First-principles data

Task: estimate the PBE result for PdNi7Ge7Si (space group Pm).
Answer: E_form -0.34 eV/atom

Q: What does PBEsol give for SrPbHfTiO6 (space group Pmmm) (-1.5% biaxial strain in the (001) plane) (remark: doubtful)?
A: The conduction-band effective mass is 0.73 mₑ.

Task: estimate the PBE+U result for cobalt manganese oxide (Co6MnO8) (space group R-3m).
Answer: highest spin moment of any atom 3.140 μ_B

Q: What does PBEsol give for iron tungsten nitride (FeWN2) (space group P-6m2)?
A: The unit cell dimension a is 2.841 Å, the unit-cell edge length c is 10.64 Å, the ρ_calc is 11.95 g/cm3, the average nearest-neighbour interatomic distance is 2.110 Å, the minimum first-shell distance around N is 2.108 Å and the maximum first-shell bond length around nitrogen is 2.117 Å.

Task: estimate the PBEsol+U result for lithium lanthanum vanadium oxide (LiLaVO4) (space group P4/nmm) (ISPIN = 1) (remark: doubtful).
Answer: density of electronic states g(E) within roughly 0.4 eV on either side of the Fermi level 0.228 states/eV per atom

Task: estimate the MACE-MPA-0 (machine-learned potential) result for lead niobium ruthenium oxide (Pb2NbRuO6) (space group P4/mmm) ((001)-plane biaxial strain: -2.25%).
Answer: average volume per atom 13.2 Å3/atom

Task: estimate the r²SCAN result for LaTaO4 (space group Cmc21) (+1.5% shear strain between [100] and [010]).
Answer: average nearest-neighbour interatomic distance 2.023 Å, minimum first-shell distance around La 2.382 Å and maximum first-shell bond length around lanthanum 2.970 Å

Task: estimate the HSE06@PBE result for AlBP2 (space group P3m1) ((0001)-plane biaxial strain: +2%).
Answer: computed band-gap energy 1.44 eV

Q: What does r²SCAN give for fcc Pd (at 3 gigapascals)?
A: The density of electronic states g(E) within roughly 0.2 eV on either side of the Fermi level is 2.038 states/eV per atom, the average v_F is 2.976 10⁵ m/s and the melting temperature is 1677 K.
Experiment gives Pd (cubic, Fm-3m) at ambient pressure a melting point of 1552 °C, or 1825 K.

Q: What does LDA give for intermetallic NbTa3 (space group Cmmm) (same cell size and shape as NbW3)?
A: The density of electronic states g(E) within roughly 0.2 eV on either side of the Fermi level is 1.301 states/eV per atom and the average v_F is 4.898 10⁵ m/s.

Q: What does PET-OMat-S (machine-learned potential) give for intermetallic PtInPb (space group Imma)?
A: The average volume per atom is 23.3 Å3/atom.

Task: estimate the rev-vdW-DF2+U result for Ti3VO8 (space group Cm) (-3% biaxial strain in the (001) plane).
Answer: net spin moment 0.08 μB per atom

Task: estimate the MACE-MPA-0+D3(BJ) (machine-learned potential) result for Ga6P3As2Sb (space group Cm) ((010)-plane biaxial strain: +1%).
Answer: strain energy per atom 1.946 meV per atom and average in-plane stress (tensile positive) 1.379 GPa

Q: What does r²SCAN give for barium strontium niobium oxide (BaSrNb2O6) (space group P4/mmm)?
A: The E_form is -3.10 eV/atom.

Q: What does SevenNet-l3i5 (machine-learned potential) give for aluminum niobium oxide (AlNbO4) (space group I-4m2)?
A: The bulk modulus B_0 is 170 GPa.

Task: estimate the LDA result for Pb2SSe (space group R-3m).
Answer: average volume per atom 25.8 Å3/atom

Task: estimate the PBE+D3(BJ) result for Ga2SeS (space group P63mc) ((0001)-plane biaxial strain: -1.5%).
Answer: conduction-band effective mass 0.46 mₑ

Q: What does PBE give for AlGe2TaO6 (space group Fm-3m)?
A: The conduction-band effective mass is 0.28 mₑ.

Task: estimate the MACE-MPA-0 (machine-learned potential) result for InAlPBi (space group R3m) ((0001)-plane biaxial strain: -3%).
Answer: average volume per atom 28.6 Å3/atom

Task: estimate the PBEsol result for HfGeO4 (space group Pmn21).
Answer: E_form -2.55 eV/atom

Q: What does MACE-MPA-0 (machine-learned potential) give for intermetallic CoPtCu6 (space group P-6m2) ((0001)-plane biaxial strain: +0.75%)?
A: The strain energy per atom is 1.219 meV per atom and the average in-plane stress (tensile positive) is 2.048 GPa.

Task: estimate the PBEsol result for BaSrHfSnO6 (space group F-43m).
Answer: unit cell dimension a 8.222 Å, ρ_calc 7.387 g/cm3 and average nearest-neighbour interatomic distance 2.225 Å

Q: What does GW (G0W0@LDA) give for Cu4OS (space group P-43m) (+2% uniaxial strain along [111])?
A: The computed band-gap energy is 1.72 eV.

Task: estimate the PET-OMat-S (machine-learned potential) result for calcium titanium manganese oxide (Ca2TiMnO6) (space group P4/mmm) (remark: not the ground state).
Answer: polycrystalline shear modulus in the Voigt-Reuss-Hill approximation 99.30 GPa, E_VRH 245.9 GPa, elastic stiffness coefficient c11 299.4 GPa, elastic stiffness coefficient c12 81.45 GPa, elastic stiffness coefficient c13 83.60 GPa and elastic stiffness coefficient c33 314.0 GPa